Calculated properties

crystal & case & theory & remark & ²H C_Q [MHz] & electric field gradient asymmetry parameter \\
\hline
low-density amorphous InGaZnO4 (4.75 g/cm³) & H atom (neighbours Ga at 1.73 Å (which has 3 O), Ga at 1.75 Å (3 O); nearest O at 2.62 and 2.65 Å) at an O vacancy holding one H (charge +1; as H on metal; the missing O was bonded to 2 Ga and 1 Zn; nearest metals Ga at 1.7 Å, Ga at 1.9 Å, Zn at 2.3 Å, Ga at 3.6 Å and In at 3.8 Å) & HSE06 on r2SCAN geometries & such values missed their lab check, which had only other elements; a learned potential made the glass & 0.057 & 0.53 \\
amorphous mixed oxide of indium, gallium and zinc in the atomic proportions 5:1:3 & H atom (of a hydroxyl; nearest O at 0.991 and 1.73 Å; its O has Zn at 2.04 Å (which has 4 O), Zn at 2.11 Å (4 O), In at 2.30 Å (5 O)) at an O vacancy holding two H (charge +2; as one H on metal and a hydroxyl; the missing O was bonded to 2 In and 1 Zn; nearest metals In at 2.0 Å, In at 2.1 Å, Zn at 2.3 Å, In at 3.2 Å and Zn at 3.3 Å) & DFT-r2SCAN & such values missed their lab check, which had only other elements; a learned potential made the glass & 0.215 & 0.04 \\
amorphous Ga-Zn oxide (Ga:Zn = 1:1) & H atom (neighbours Ga at 1.58 Å (which has 3 O), Zn at 2.10 Å (4 O); nearest O at 2.49 and 2.69 Å) at an O vacancy holding one H (charge -1; as H on metal; the missing O was bonded to 2 Ga and 1 Zn; nearest metals Ga at 1.9 Å, Zn at 1.9 Å, Ga at 2.4 Å, Zn at 3.2 Å and Ga at 3.3 Å) & HSE06 on r2SCAN geometries & such values missed their lab check, which had only other elements; a learned potential made the glass; metals trap two of the electrons, and in HSE06 such forms are almost never as stable as charge +1 & 0.078 & 0.10 \\
amorphous mixed oxide of indium, gallium and zinc in the atomic proportions 3:1:1 & H atom (neighbours In at 1.81 Å (which has 4 O), Ga at 1.85 Å (4 O); nearest O at 2.28 and 2.51 Å) at interstitial H (charge -1; as H on metal; nearest metals In at 1.8 Å, Ga at 1.9 Å, In at 2.8 Å, In at 3.0 Å and In at 3.2 Å) & LAK on r2SCAN geometries & such values missed their lab check, which had only other elements; a learned potential made the glass; usually not the lowest form at this charge & 0.062 & 0.21 \\
amorphous In-Ga-Zn oxide (In:Ga:Zn = 2:1:2) & H atom (of a hydroxyl; nearest O at 1.020 and 1.52 Å; its O has Ga at 1.88 Å (which has 4 O), Zn at 2.03 Å (4 O), Zn at 2.14 Å (6 O)) at interstitial H (charge +1; as a hydroxyl; nearest metals Ga at 2.3 Å, Ga at 2.3 Å, Zn at 2.7 Å, In at 2.8 Å and Zn at 3.0 Å) & DFT-r2SCAN & such values missed their lab check, which had only other elements; a learned potential made the glass & 0.149 & 0.04 \\
amorphous mixed oxide of indium, gallium and zinc in the atomic proportions 2:1:1 & H atom (of a hydroxyl; nearest O at 0.980 and 2.06 Å; its O has In at 2.16 Å (which has 5 O), In at 2.22 Å (6 O)) at interstitial H (charge +1; as a hydroxyl; nearest metals Zn at 2.5 Å, In at 2.6 Å, In at 2.7 Å, In at 2.9 Å and In at 3.2 Å) & HSE06 on r2SCAN geometries & such values missed their lab check, which had only other elements; a learned potential made the glass & 0.257 & 0.03 \\
a-InGaO (In:Ga = 1:1) & H atom (neighbours Ga at 1.66 Å (which has 3 O), In at 2.26 Å (5 O); nearest O at 2.65 and 2.79 Å) at an O vacancy holding two H (charge +2; as one H on metal and a hydroxyl; the missing O was bonded to 2 In and 1 Ga; nearest metals Ga at 1.9 Å, In at 2.3 Å, In at 2.3 Å, Ga at 3.6 Å and In at 3.7 Å) & HSE06 on r2SCAN geometries & such values missed their lab check, which had only other elements; a learned potential made the glass & 0.062 & 0.24 \\
amorphous mixed oxide of indium, gallium and zinc in the atomic proportions 1:2:1 & H atom (neighbours In at 1.75 Å (which has 5 O); nearest O at 2.51 and 2.52 Å) at interstitial H (charge -1; as H on metal; nearest metals In at 1.8 Å, Ga at 2.2 Å, Ga at 2.7 Å, Zn at 3.1 Å and In at 3.1 Å) & LAK on r2SCAN geometries & such values missed their lab check, which had only other elements; a learned potential made the glass; usually not the lowest form at this charge & 0.063 & 0.04 \\
amorphous mixed oxide of indium, gallium and zinc in the atomic proportions 4:2:3 & H atom (neighbours In at 1.83 Å (which has 5 O), In at 2.14 Å (5 O); nearest O at 2.48 and 2.49 Å) at interstitial H (charge -1; as H on metal; nearest metals In at 1.8 Å, In at 2.1 Å, Zn at 2.5 Å, Ga at 2.5 Å and Zn at 3.2 Å) & HSE06 on r2SCAN geometries & such values missed their lab check, which had only other elements; a learned potential made the glass; usually not the lowest form at this charge & 0.061 & 0.01 \\
amorphous mixed oxide of indium, gallium and zinc in the atomic proportions 1:1:4 & H atom (of a hydroxyl; nearest O at 0.976 and 2.20 Å; its O has Zn at 2.01 Å (which has 5 O), Zn at 2.05 Å (4 O), Zn at 2.12 Å (5 O)) at an O vacancy holding two H (charge +2; as one H on metal and a hydroxyl; the missing O was bonded to 4 Zn; nearest metals Zn at 2.0 Å, Zn at 2.3 Å, Zn at 2.3 Å, Zn at 2.3 Å and Zn at 3.5 Å) & DFT-r2SCAN & such values missed their lab check, which had only other elements; a learned potential made the glass & 0.268 & 0.04 \\
amorphous mixed oxide of indium, gallium and zinc in the atomic proportions 5:1:6 & H atom (neighbours Ga at 1.59 Å (which has 3 O), In at 2.19 Å (3 O); nearest O at 2.68 and 2.76 Å) at an O vacancy holding one H (charge -1; as H on metal; the missing O was bonded to 1 In, 1 Ga and 1 Zn; nearest metals Ga at 1.6 Å, In at 2.2 Å, Zn at 2.9 Å, In at 3.3 Å and In at 3.5 Å) & HSE06 on r2SCAN geometries & such values missed their lab check, which had only other elements; a learned potential made the glass; it may ionize in a larger cell; metals trap two of the electrons, and in HSE06 such forms are almost never as stable as charge +1 & 0.073 & 0.22 \\
amorphous mixed oxide of indium, gallium and zinc in the atomic proportions 1:3:6 & H atom (of a hydroxyl; nearest O at 0.974 and 2.25 Å; its O has Zn at 1.97 Å (which has 4 O), Zn at 2.18 Å (4 O), In at 2.20 Å (6 O)) at interstitial H (charge -1; as a hydroxyl; nearest metals Zn at 2.5 Å, Zn at 2.6 Å, In at 2.7 Å, Ga at 3.0 Å and Zn at 3.0 Å) & HSE06 on r2SCAN geometries & such values missed their lab check, which had only other elements; a learned potential made the glass; it may ionize in a larger cell; metals trap two of the electrons, and in HSE06 such forms are almost never as stable as charge +1; includes a lasting rearrangement of the glass & 0.277 & 0.06 \\
amorphous Ga-Zn oxide (Ga:Zn = 2:1) & H atom (of a hydroxyl; nearest O at 0.985 and 1.81 Å; its O has Ga at 1.92 Å (which has 4 O), Zn at 2.01 Å (4 O), Zn at 2.18 Å (4 O)) at interstitial H (charge +1; as a hydroxyl; nearest metals Ga at 2.4 Å, Zn at 2.5 Å, Ga at 2.7 Å, Ga at 2.8 Å and Zn at 2.8 Å) & DFT-r2SCAN & such values missed their lab check, which had only other elements; a learned potential made the glass & 0.233 & 0.06 \\
amorphous mixed oxide of indium, gallium and zinc in the atomic proportions 10:1:1 & H atom (of a hydroxyl; nearest O at 0.970 and 1.91 Å; its O has In at 2.08 Å (which has 5 O), In at 2.13 Å (6 O)) at interstitial H (charge +1; as a hydroxyl; nearest metals In at 2.5 Å, In at 2.7 Å, Ga at 2.7 Å, In at 2.8 Å and In at 2.9 Å) & HSE06 on r2SCAN geometries & such values missed their lab check, which had only other elements; a learned potential made the glass; includes a lasting rearrangement of the glass & 0.281 & 0.01 \\
a-InGaO (In:Ga = 1:2) & H atom (of a hydroxyl; nearest O at 0.978 and 1.74 Å; its O has Ga at 1.92 Å (which has 5 O), In at 2.27 Å (6 O)) at interstitial H (charge -1; as a hydroxyl; nearest metals Ga at 2.3 Å, Ga at 2.6 Å, Ga at 2.7 Å, In at 2.8 Å and Ga at 3.1 Å) & HSE06 on r2SCAN geometries & such values missed their lab check, which had only other elements; a learned potential made the glass; metals trap two of the electrons, and in HSE06 such forms are almost never as stable as charge +1; includes a lasting rearrangement of the glass & 0.248 & 0.10 \\
a-InZnO (In:Zn = 1:5) & H atom (neighbours Zn at 1.63 Å (which has 3 O), Zn at 1.78 Å (2 O); nearest O at 2.78 and 2.92 Å) at an O vacancy holding one H (charge -1; as H on metal; the missing O was bonded to 4 Zn; nearest metals Zn at 1.8 Å, Zn at 1.9 Å, Zn at 2.2 Å, Zn at 2.8 Å and Zn at 3.4 Å) & HSE06 on r2SCAN geometries & such values missed their lab check, which had only other elements; a learned potential made the glass; it may ionize in a larger cell; metals trap two of the electrons, and in HSE06 such forms are almost never as stable as charge +1 & 0.069 & 0.25 \\
amorphous mixed oxide of indium, gallium and zinc in the atomic proportions 3:2:1 & H atom (of a hydroxyl; nearest O at 0.975 and 1.85 Å; its O has Zn at 2.10 Å (which has 5 O), In at 2.30 Å (5 O), In at 2.47 Å (6 O), In at 2.58 Å (6 O)) at interstitial H (charge -1; as a hydroxyl; nearest metals Zn at 2.3 Å, Ga at 2.5 Å, In at 2.7 Å, In at 2.7 Å and In at 2.7 Å) & LAK on r2SCAN geometries & such values missed their lab check, which had only other elements; a learned potential made the glass; it may ionize in a larger cell; metals trap two of the electrons, and in HSE06 such forms are almost never as stable as charge +1; includes a lasting rearrangement of the glass & 0.257 & 0.05 \\
amorphous In-Zn oxide (In:Zn = 1:1) & H atom (neighbours In at 1.85 Å (which has 4 O), Zn at 1.86 Å (4 O); nearest O at 2.72 and 2.80 Å) at an O vacancy holding two H (charge +2; as one H on metal and a hydroxyl; the missing O was bonded to 2 In and 1 Zn; nearest metals Zn at 1.9 Å, In at 2.0 Å, In at 2.3 Å, In at 3.2 Å and In at 3.4 Å) & HSE06 on r2SCAN geometries & such values missed their lab check, which had only other elements; a learned potential made the glass & 0.050 & 0.50 \\
amorphous mixed oxide of indium, gallium and zinc in the atomic proportions 3:1:2 & H atom (neighbours Ga at 1.59 Å (which has 3 O), In at 2.29 Å (4 O); nearest O at 2.61 and 2.75 Å) at an O vacancy holding two H (charge 0; as two H on metals; the missing O was bonded to 2 In and 1 Ga; nearest metals Ga at 1.8 Å, In at 2.1 Å, In at 2.4 Å, Ga at 3.4 Å and Zn at 3.5 Å) & DFT-r2SCAN & such values missed their lab check, which had only other elements; a learned potential made the glass & 0.072 & 0.18 \\
Ga2O3 with an amorphous structure & H atom (of a hydroxyl; nearest O at 0.970 and 2.25 Å; its O has Ga at 1.86 Å (which has 5 O), Ga at 1.95 Å (5 O)) at interstitial H (charge +1; as a hydroxyl; nearest metals Ga at 2.3 Å, Ga at 2.3 Å, Ga at 2.8 Å, Ga at 2.8 Å and Ga at 3.2 Å) & LAK on r2SCAN geometries & such values missed their lab check, which had only other elements; a learned potential made the glass & 0.284 & 0.08 \\
a-InZnO (In:Zn = 1:2) & H atom (of a hydroxyl; nearest O at 0.970 and 2.38 Å; its O has Zn at 2.04 Å (which has 4 O), Zn at 2.06 Å (3 O), Zn at 2.10 Å (5 O)) at interstitial H (charge -1; as a hydroxyl; nearest metals Zn at 2.5 Å, Zn at 2.5 Å, Zn at 2.6 Å, Zn at 2.6 Å and In at 2.7 Å) & HSE06 on r2SCAN geometries & such values missed their lab check, which had only other elements; a learned potential made the glass; it may ionize in a larger cell; metals trap two of the electrons, and in HSE06 such forms are almost never as stable as charge +1 & 0.289 & 0.01 \\
amorphous In-Ga-Zn oxide (In:Ga:Zn = 2:3:1) & H atom (of a hydroxyl; nearest O at 0.981 and 1.86 Å; its O has In at 2.15 Å (which has 6 O), In at 2.24 Å (6 O), In at 2.39 Å (5 O)) at interstitial H (charge +1; as a hydroxyl; nearest metals Ga at 2.6 Å, In at 2.6 Å, Ga at 2.7 Å, In at 2.8 Å and In at 3.0 Å) & HSE06 on r2SCAN geometries & such values missed their lab check, which had only other elements; a learned potential made the glass & 0.245 & 0.03 \\